- Al(111)/wz-Al0.67Sc0.33N(0001)/Al(111) heterostructure under short-circuit conditions, 8 cation planes thick, ordered alloy with zigzag chains of the rarer cation, fcc Al strained to fit the film, abrupt single-domain model, with 1 N added for each outermost cation at its top interface, polarized toward the top interface: r2SCAN+rVV10 (remark: not checked against measurements; an electrode reconstructed; a band edge is near the Fermi level in r2SCAN+rVV10, so carriers may spill into the film) electric field in the film perpendicular to the interfaces (positive in the polarisation direction) -3.9 MV/cm
- shorted ferroelectric capacitor with P4mm PbTiO3(001) meeting the terminal Rh plane of RhAl(001) at both interfaces, 17 cation planes thick, ending in PbO, CsCl-type RhAl strained to fit the film, abrupt single-domain model: RPBE on r2SCAN+rVV10 geometries (remark: not checked against measurements; the electrode is strained by up to 7.8%) electric field in the film perpendicular to the interfaces (positive in the polarisation direction) -0.9 MV/cm
- a shorted capacitor of polar (Pca21) Hf0.5Zr0.5O2 (001) between Si-ended CoSi2(001) electrodes, 6 cation planes thick, ordered alloy, fluorite-type CoSi2 strained to fit the film, abrupt single-domain model, polarization counted from cubic fluorite: r2SCAN+rVV10 (remark: not checked against measurements; the electrode is strained by up to 5.1%; the film is so thin that its interfaces distort its middle) electric field in the film perpendicular to the interfaces (positive in the polarisation direction) -0.7 MV/cm
- shorted parallel-plate capacitor made of (0001)-oriented WZ Al0.67Sc0.33N and (111)-oriented, niobium-terminated NbN electrodes, 8 cation planes thick, ordered alloy with zigzag chains of the rarer cation, rock-salt NbN strained to fit the film, abrupt single-domain model: r2SCAN+rVV10 (remark: not checked against measurements; the electrode is strained by up to 5.0%) electric field in the film perpendicular to the interfaces (positive in the polarisation direction) -3.6 MV/cm
- Mo(110)/wz-Al0.67Sc0.33N(0001)/Mo(110) heterostructure under short-circuit conditions, 6 cation planes thick, ordered alloy with zigzag chains of the rarer cation, bcc Mo strained to fit the film, abrupt single-domain model: r2SCAN+rVV10 (remark: not checked against measurements; the film is so thin that its interfaces distort its middle) electric field in the film perpendicular to the interfaces (positive in the polarisation direction) 4.1 MV/cm
- tetragonal (P4mm) PbTiO3(001) sandwiched between short-circuited V(001) electrodes, 17 cation planes thick, ending in TiO2, bcc V strained to fit the film, abrupt single-domain model: r2SCAN+rVV10 (remark: not checked against measurements; the electrode is strained by up to 7.9%; sensitive to the k-mesh; carriers spilled into the film in r2SCAN+rVV10, so barriers and fields reflect a pinned band edge, not the interface) electric field in the film perpendicular to the interfaces (positive in the polarisation direction) -0.8 MV/cm
- shorted parallel-plate capacitor made of (0001)-oriented WZ GaN and (111)-oriented, zirconium-terminated ZrN electrodes, 8 cation planes thick, rock-salt ZrN strained to fit the film, abrupt single-domain model: PBEsol on r2SCAN+rVV10 geometries (remark: not checked against measurements; carriers spilled into the film in r2SCAN+rVV10, so barriers and fields reflect a pinned band edge, not the interface) electric field in the film perpendicular to the interfaces (positive in the polarisation direction) 8.2 MV/cm
- shorted parallel-plate capacitor made of (0001)-oriented WZ AlN and (111)-oriented, titanium-terminated TiN electrodes, 6 cation planes thick, rock-salt TiN strained to fit the film, abrupt single-domain model: TASK on r2SCAN+rVV10 geometries (remark: not checked against measurements; the film is so thin that its interfaces distort its middle; sensitive to spin) electric field in the film perpendicular to the interfaces (positive in the polarisation direction) 3.6 MV/cm
- a shorted capacitor of polar (Pca21) Hf0.5Zr0.5O2 (001) between W(110) electrodes, 8 cation planes thick, ordered alloy, bcc W strained to fit the film, abrupt single-domain model, polarization counted from cubic fluorite, with Al in place of all the outermost cations and 1/2 O removed for each outermost cation at its top interface, polarized away from the top interface: LDA on r2SCAN+rVV10 geometries (remark: not checked against measurements) electric field in the film perpendicular to the interfaces (positive in the polarisation direction) -2.2 MV/cm
- a shorted capacitor of wurtzite AlN (0001) between Al(001) electrodes, 8 cation planes thick, fcc Al strained to fit the film, abrupt single-domain model: RPBE on r2SCAN+rVV10 geometries (remark: not checked against measurements; an electrode reconstructed) electric field in the film perpendicular to the interfaces (positive in the polarisation direction) 0.2 MV/cm
- polar Pca2_1 Hf0.5Zr0.5O2(001) slab between two IrAl(110) electrodes held at the same potential, 8 cation planes thick, ordered alloy, CsCl-type IrAl strained to fit the film, abrupt single-domain model, polarization counted from cubic fluorite: PBEsol on r2SCAN+rVV10 geometries (remark: not checked against measurements) electric field in the film perpendicular to the interfaces (positive in the polarisation direction) 0.0 MV/cm
- Pt(111)/wz-Al0.67Sc0.33N(0001)/Pt(111) heterostructure under short-circuit conditions, 8 cation planes thick, ordered alloy with zigzag chains of the rarer cation, fcc Pt strained to fit the film, abrupt single-domain model, with 1/3 N removed for each outermost cation at its top interface, polarized toward the top interface: PBEsol on r2SCAN+rVV10 geometries (remark: not checked against measurements; a band edge may be pinned at the Fermi level) electric field in the film perpendicular to the interfaces (positive in the polarisation direction) -6.8 MV/cm
- MFM capacitor at V = 0 (film: Pca21 Hf0.5Zr0.5O2 (111), both electrodes: Ru (0001)), 6 cation planes thick, ordered alloy, hcp Ru strained to fit the film, abrupt single-domain model, polarization counted from cubic fluorite, with 1/2 N added for each outermost cation at its top interface, polarized away from the top interface: TASK on r2SCAN+rVV10 geometries (remark: not checked against measurements) electric field in the film perpendicular to the interfaces (positive in the polarisation direction) -0.8 MV/cm
- MFM capacitor at V = 0 (film: Pca21 Hf0.5Zr0.5O2 (001), both electrodes: Mo (110)), 8 cation planes thick, ordered alloy, bcc Mo strained to fit the film, single domain, polarization counted from cubic fluorite, with Si in place of all the outermost cations at its top interface, polarized away from the top interface: PBEsol on r2SCAN+rVV10 geometries (remark: not checked against measurements) electric field in the film perpendicular to the interfaces (positive in the polarisation direction) -0.2 MV/cm
- a shorted capacitor of polar (Pca21) Hf0.5Zr0.5O2 (001) between Ti-ended TiN(111) electrodes, 8 cation planes thick, ordered alloy, rock-salt TiN strained to fit the film, abrupt single-domain model, polarization counted from cubic fluorite, with 1/6 O removed for each outermost cation at its top interface, polarized away from the top interface: PBEsol on r2SCAN+rVV10 geometries (remark: not checked against measurements; the film became distorted at an interface) electric field in the film perpendicular to the interfaces (positive in the polarisation direction) -1.4 MV/cm
- MFM capacitor at V = 0 (film: Pca21 ZrO2 (001), both electrodes: Al (111)), 8 cation planes thick, fcc Al strained to fit the film, abrupt single-domain model, polarization counted from cubic fluorite: TASK on r2SCAN+rVV10 geometries (remark: not checked against measurements; the electrode is strained by up to 6.5%) electric field in the film perpendicular to the interfaces (positive in the polarisation direction) 0.8 MV/cm
- polar Pca2_1 ZrO2(001) slab between two RuAl(110) electrodes held at the same potential, 8 cation planes thick, CsCl-type RuAl strained to fit the film, abrupt single-domain model, polarization counted from cubic fluorite: TASK on r2SCAN+rVV10 geometries (remark: not checked against measurements) electric field in the film perpendicular to the interfaces (positive in the polarisation direction) 1.1 MV/cm
- tetragonal (P4mm) PbTiO3(001) sandwiched between short-circuited Pt(001) electrodes, 17 cation planes thick, ending in PbO, fcc Pt strained to fit the film, abrupt single-domain model, with La in place of all the outermost cations at its top interface, polarized toward the top interface: RPBE on r2SCAN+rVV10 geometries (remark: not checked against measurements; carriers spilled into the film in r2SCAN+rVV10, so barriers and fields reflect a pinned band edge, not the interface) electric field in the film perpendicular to the interfaces (positive in the polarisation direction) -4.2 MV/cm
- shorted FeCAP made of (001)-oriented Pca21 ZrO2 and (111)-oriented, carbon-terminated TaC electrodes, 8 cation planes thick, rock-salt TaC strained to fit the film, abrupt single-domain model, polarization counted from cubic fluorite: PBEsol on r2SCAN+rVV10 geometries (remark: not checked against measurements; an electrode reconstructed) electric field in the film perpendicular to the interfaces (positive in the polarisation direction) 0.1 MV/cm
- a shorted capacitor of tetragonal (P42/nmc) HfO2 (100) between W(110) electrodes, 8 cation planes thick, clamped to the polar phase's lattice, pseudocubic indices, fourfold axis in the plane along the polar phase's long axis, bcc W strained to fit the film, abrupt single-domain model: LDA on r2SCAN+rVV10 geometries (remark: not checked against measurements) out-of-plane E-field magnitude inside the film 0.1 MV/cm
- a shorted capacitor of tetragonal (P4mm) PbTiO3 (001) between SrO-ended SrRuO3(001) electrodes, 17 cation planes thick, ending in TiO2, cubic perovskite SrRuO3 strained to fit the film, abrupt single-domain model, with Hf in place of all the outermost cations at its top interface, polarized away from the top interface: TASK on r2SCAN+rVV10 geometries (remark: not checked against measurements; sensitive to spin; carriers spilled into the film in r2SCAN+rVV10, so barriers and fields reflect a pinned band edge, not the interface) electric field in the film perpendicular to the interfaces (positive in the polarisation direction) -5.0 MV/cm
- Pca2_1 Hf0.5Zr0.5O2(001) ferroelectric capacitor with Si-terminated MoSi2(001) electrodes under short-circuit boundary conditions, 8 cation planes thick, ordered alloy, tetragonal MoSi2 strained to fit the film, abrupt single-domain model, polarization counted from cubic fluorite: PBEsol on r2SCAN+rVV10 geometries (remark: not checked against measurements) electric field in the film perpendicular to the interfaces (positive in the polarisation direction) 3.6 MV/cm
- shorted parallel-plate capacitor made of (0001)-oriented WZ GaN and (111)-oriented, tantalum-terminated TaN electrodes, 8 cation planes thick, rock-salt TaN strained to fit the film, single domain: r2SCAN+rVV10 (remark: not checked against measurements; an interface reacted; a band edge is near the Fermi level in r2SCAN+rVV10, so carriers may spill into the film) electric field in the film perpendicular to the interfaces (positive in the polarisation direction) -2.4 MV/cm
- shorted parallel-plate capacitor made of (0001)-oriented WZ GaN and (111)-oriented, nitrogen-terminated TiN electrodes, 8 cation planes thick, rock-salt TiN strained to fit the film, abrupt single-domain model: RPBE on r2SCAN+rVV10 geometries (remark: not checked against measurements; the electrode is strained by up to 6.6%; an electrode reconstructed; sensitive to the k-mesh) electric field in the film perpendicular to the interfaces (positive in the polarisation direction) -0.5 MV/cm
- tetragonal (P4mm) BaTiO3(001) sandwiched between short-circuited Rh(001) electrodes, 17 cation planes thick, ending in BaO, fcc Rh strained to fit the film, abrupt single-domain model: RPBE on r2SCAN+rVV10 geometries (remark: not checked against measurements; a band edge may be pinned at the Fermi level) electric field in the film perpendicular to the interfaces (positive in the polarisation direction) 1.0 MV/cm
- a shorted capacitor of polar (Pca21) HfO2 (001) between O-ended IrO2(100) electrodes, 8 cation planes thick, rutile IrO2 strained to fit the film, abrupt single-domain model, polarization counted from cubic fluorite: TASK on r2SCAN+rVV10 geometries (remark: not checked against measurements; the electrode is strained by up to 5.1%; the film became distorted at an interface) electric field in the film perpendicular to the interfaces (positive in the polarisation direction) -11.8 MV/cm
- shorted FeCAP made of (001)-oriented Pca21 ZrO2 and (111)-oriented, vanadium-terminated VN electrodes, 8 cation planes thick, rock-salt VN strained to fit the film, abrupt single-domain model, polarization counted from cubic fluorite: RPBE on r2SCAN+rVV10 geometries (remark: not checked against measurements; the electrode is strained by up to 5.0%) electric field in the film perpendicular to the interfaces (positive in the polarisation direction) 1.2 MV/cm
- tetragonal (P4mm) KNbO3(001) sandwiched between short-circuited Al(001) electrodes, 17 cation planes thick, ending in NbO2, fcc Al strained to fit the film, abrupt single-domain model: TASK on r2SCAN+rVV10 geometries (remark: not checked against measurements; sensitive to the k-mesh; carriers spilled into the film in r2SCAN+rVV10, so barriers and fields reflect a pinned band edge, not the interface) electric field in the film perpendicular to the interfaces (positive in the polarisation direction) 0.0 MV/cm
- MFM capacitor at V = 0 (film: Pca21 ZrO2 (001), both electrodes: Ru (0001)), 8 cation planes thick, hcp Ru strained to fit the film, abrupt single-domain model, polarization counted from cubic fluorite: r2SCAN+rVV10 (remark: not checked against measurements; the electrode is strained by up to 5.5%) electric field in the film perpendicular to the interfaces (positive in the polarisation direction) 1.1 MV/cm
- Hf(0001)/w-Al0.67Sc0.33N(0001)/Hf(0001) junction in short circuit, 8 cation planes thick, ordered alloy with zigzag chains of the rarer cation, hcp Hf strained to fit the film, single domain: TASK on r2SCAN+rVV10 geometries (remark: not checked against measurements; an interface reacted; a band edge is near the Fermi level in r2SCAN+rVV10, so carriers may spill into the film) electric field in the film perpendicular to the interfaces (positive in the polarisation direction) 4.7 MV/cm
- shorted parallel-plate capacitor made of (0001)-oriented WZ Al0.67Sc0.33N and (111)-oriented, nitrogen-terminated HfN electrodes, 8 cation planes thick, ordered alloy with zigzag chains of the rarer cation, rock-salt HfN strained to fit the film, abrupt single-domain model: r2SCAN+rVV10 (remark: not checked against measurements; an electrode reconstructed) electric field in the film perpendicular to the interfaces (positive in the polarisation direction) -4.8 MV/cm
- shorted parallel-plate capacitor made of (0001)-oriented WZ ZnO and (111)-oriented, silicon-terminated NiSi2 electrodes, 8 cation planes thick, fluorite-type NiSi2 strained to fit the film, abrupt single-domain model: PBEsol on r2SCAN+rVV10 geometries (remark: not checked against measurements; carriers spilled into the film in r2SCAN+rVV10, so barriers and fields reflect a pinned band edge, not the interface) electric field in the film perpendicular to the interfaces (positive in the polarisation direction) 2.7 MV/cm